DFT results

Within r2SCAN meta-GGA, TaSi3C2Ge2 (P-4m2) is found to have a formation energy from the elements of 0.16 eV/atom.
Within SevenNet-l3i5 (machine-learned potential), Ga2Al2NAs3 (P-4m2) is found to have a formation energy from the elements of -0.26 eV/atom.
Within r2SCAN meta-GGA, Ba3Ag2Bi4 (C2/m) is found to have a formation energy from the elements of -0.72 eV/atom.
Within rSCAN, CdGaAsSe (R3m) (remark: doubtful: it includes the strain energy of another functional's geometry) is found to have a formation energy from the elements of -0.56 eV/atom.
Sc5AsTe4 (Immm) was studied in r2SCAN meta-GGA, where its formation energy from the elements equals -1.37 eV/atom.
Within DFT-LDA, Cu2ZnCl4 (I-42m) (remark: doubtful: it includes the strain energy of another functional's geometry) is found to have a formation energy from the elements of -0.84 eV/atom.
Cd2Hg3Te5 (I-4m2) was studied in optB88-vdW (remark: doubtful: it includes the strain energy of another functional's geometry), where its formation energy from the elements equals -0.18 eV/atom.
Within HSE06 hybrid DFT, SrCu (I4/mmm) is found to have a formation energy from the elements of 0.00 eV/atom.
Within r2SCAN+D3(BJ), ScNbF8 (Amm2) is found to have a formation energy from the elements of -3.65 eV/atom.
Zr3IrCoNiAl3 (P-62m) was studied in DFT (PBEsol), where its formation energy from the elements equals -0.74 eV/atom.
75R-SiC was studied in r2SCAN meta-GGA, where its formation energy from the elements equals -0.36 eV/atom. Experimentally, SiC (3C, F-43m) has a formation enthalpy of -62.7 kJ/mol (298 K).
MoSn3S6Se2 (Pm) was studied in DFT-LDA (remark: doubtful: it includes the strain energy of another functional's geometry), where its formation energy from the elements equals -0.59 eV/atom.
Within LAK, SnPb5S3TeSe2 (Cm) (remark: doubtful: it includes the strain energy of another functional's geometry) is found to have a formation energy from the elements of -0.61 eV/atom.
Mn2IrCo2PdGa2 (P-4m2) was studied in r2SCAN meta-GGA, where its formation energy from the elements equals -0.43 eV/atom.
Zr2FeAl3 (P63/mmc) was studied in r2SCAN meta-GGA (remark: not the ground state; doubtful), where its formation energy from the elements equals -0.50 eV/atom.
Within RPA@r2SCAN, Ta2P3 (C2/m) is found to have a formation energy from the elements of -0.61 eV/atom.
Ca4SnGeTe6 (C2/m) was studied in HSE06 hybrid DFT, where its formation energy from the elements equals -1.24 eV/atom.
TiMo5Al2 (P-4m2) was studied in SCAN, where its formation energy from the elements equals -0.29 eV/atom.
MAX-phase Zr2GaC was studied in PET-MAD-S 1.6 (machine-learned potential), where its formation energy from the elements equals -0.86 eV/atom.
Within SCAN, half-Heusler TiNiPb is found to have a formation energy from the elements of -0.43 eV/atom.
W3Ta2NbAl2 (Pm) was studied in DFT-LDA (remark: doubtful: it includes the strain energy of another functional's geometry), where its formation energy from the elements equals -0.11 eV/atom.
Within MACE-MPA-0 (machine-learned potential), Y2Au6Al (C2/m) is found to have a formation energy from the elements of -0.66 eV/atom.
Pb2Hg2SnSe5 (R3m) was studied in PET-MAD-S 1.6 (machine-learned potential), where its formation energy from the elements equals -0.40 eV/atom.
YSe5 (Cmcm) was studied in rev-vdW-DF2, where its formation energy from the elements equals -0.68 eV/atom.
Within PET-OMat-S (machine-learned potential), LuIn2BiTe4 (P2/m) is found to have a formation energy from the elements of -0.59 eV/atom.
C10H8N3O6V (C2) was studied in DFT-LDA (remark: doubtful: it includes the strain energy of another functional's geometry), where its formation energy from the elements equals -0.70 eV/atom.
VNi2Si (P21/m) was studied in DFT (PBEsol), where its formation energy from the elements equals -0.46 eV/atom.
Within r2SCAN+D3(BJ)-ATM, BaSr2Bi2O6 (I4/mmm) is found to have a formation energy from the elements of -2.18 eV/atom.
Within RPA@r2SCAN, ScPtNS (P4/mmm) is found to have a formation energy from the elements of -0.68 eV/atom.
Within DFT-LDA, KU2Te6 (Immm) (remark: doubtful: it includes the strain energy of another functional's geometry) is found to have a formation energy from the elements of -0.56 eV/atom.
Hf4ZrSe5Te5 (P3m1) was studied in PET-MAD-S 1.6 (machine-learned potential) (remark: doubtful: it includes the strain energy of another functional's geometry), where its formation energy from the elements equals -1.28 eV/atom.
Mn3Co (P63/mmc) was studied in RPA@r2SCAN, where its formation energy from the elements equals 0.00 eV/atom.